Computed values

Zn2PdO4 (space group Imma)
functional: r2SCAN
band gap Eg neglecting spin-orbit coupling (r2SCAN): 0.24 eV

Li3Y2ScSe6 (space group C2/m)
functional: r2SCAN
band gap Eg neglecting spin-orbit coupling (r2SCAN): 1.83 eV

Li2TlNpO6 (space group R3)
functional: r2SCAN
band gap Eg neglecting spin-orbit coupling (r2SCAN): 1.17 eV

Rb2Ag2SnTe4 (space group Fmm2)
functional: r2SCAN
band gap Eg neglecting spin-orbit coupling (r2SCAN): 0.66 eV

Sr3CaN2I2 (space group Cm)
functional: r2SCAN
band gap Eg neglecting spin-orbit coupling (r2SCAN): 2.34 eV

BaCaAsF (space group P4/nmm)
functional: r2SCAN
band gap Eg neglecting spin-orbit coupling (r2SCAN): 1.80 eV

Pb(NH3)2F2 (space group C2/m)
functional: r2SCAN
band gap Eg neglecting spin-orbit coupling (r2SCAN): 3.49 eV

NaCaHgBi (space group F-43m)
functional: r2SCAN
band gap Eg neglecting spin-orbit coupling (r2SCAN): 0.42 eV

CsAgZnSe2 (space group Cmme)
functional: r2SCAN
band gap Eg neglecting spin-orbit coupling (r2SCAN): 2.37 eV

CsPbScCl6 (space group P312)
functional: r2SCAN
band gap Eg neglecting spin-orbit coupling (r2SCAN): 4.00 eV

Sc2Zr5O13 (space group R3)
functional: r2SCAN
band gap Eg neglecting spin-orbit coupling (r2SCAN): 4.31 eV

CaPbSn2Cl8 (space group P-1)
functional: r2SCAN
band gap Eg neglecting spin-orbit coupling (r2SCAN): 3.55 eV

C20H14SSe (space group P-1)
functional: r2SCAN
band gap Eg neglecting spin-orbit coupling (r2SCAN): 3.74 eV

TlMgScCl6 (space group P-31c)
functional: r2SCAN
band gap Eg neglecting spin-orbit coupling (r2SCAN): 3.62 eV

Ra2Mg(BO3)2 (space group R-3m)
functional: r2SCAN
band gap Eg neglecting spin-orbit coupling (r2SCAN): 5.12 eV

KNa2LiH4 (space group Cmcm)
functional: r2SCAN
band gap Eg neglecting spin-orbit coupling (r2SCAN): 4.29 eV

C8H16Cl2N4O2 (space group P21)
functional: r2SCAN
band gap Eg neglecting spin-orbit coupling (r2SCAN): 3.74 eV

C10H2N4O8Pb3 (space group C2/c)
functional: r2SCAN
band gap Eg neglecting spin-orbit coupling (r2SCAN): 3.40 eV

AgCu2PSe4 (space group I-42m)
functional: r2SCAN
band gap Eg neglecting spin-orbit coupling (r2SCAN): 0.53 eV

C13H10BrNO (space group P-1)
functional: r2SCAN
band gap Eg neglecting spin-orbit coupling (r2SCAN): 3.25 eV

Fr3(B12H12)Br (space group R-3m)
functional: r2SCAN
band gap Eg neglecting spin-orbit coupling (r2SCAN): 5.03 eV

TiTaSbO6 (space group P-1)
functional: r2SCAN
band gap Eg neglecting spin-orbit coupling (r2SCAN): 2.80 eV

Cs3RbK4Br8 (space group R-3m)
functional: r2SCAN
band gap Eg neglecting spin-orbit coupling (r2SCAN): 4.97 eV

AgSbSe2F6 (space group C2/c)
functional: r2SCAN
band gap Eg neglecting spin-orbit coupling (r2SCAN): 1.99 eV